Crystal  System  Method  Remark  ¹⁷O quadrupole coupling constant (C_Q) [MHz]
InGaZnO4 (amorphous, low density, 5.53 g/cm³)  O atom (bonded to 1 In, 1 Ga and 1 Zn; 3.33 Å from the defect) at an O vacancy holding two H (charge 0; as two H on metals; the missing O was bonded to 1 In, 1 Ga and 1 Zn; nearest metals Zn at 2.6 Å, In at 2.6 Å, Ga at 2.7 Å, Zn at 2.9 Å and Zn at 3.2 Å)  HSE06 on r2SCAN geometries  such values missed their lab check; a learned potential made the glass  5.70